{"formula": "tetragonal perovskite O₃PbTi", "xc": "WC", "remark": "doubtful: it relaxed to a cell whose proportions differ from the given one's by over 8%", "GH [GPa]": 61.45, "Hill-averaged Young's modulus [GPa]": 155.0, "C11 [GPa]": 274.2, "C12 [GPa]": 115.2, "C13 [GPa]": 80.96, "C33 [GPa]": 84.76, "experiment": "Young's modulus 81 GPa (298 K), C11 235 GPa (single crystal, Brillouin scattering), C12 90 GPa (tetragonal), C13 99 GPa (single crystal, Brillouin scattering), C33 66 GPa (tetragonal)"}